Computed values

When InGa2PAs2 (Imm2) is calculated with DFT (LDA), the directionally averaged hole effective mass (harmonic mean) is 0.061 m0.
When HfGeSiSe6 (P2) is calculated with DFT-PBE, the avg. 1NN shell distance (Se site) is 2.393 Å.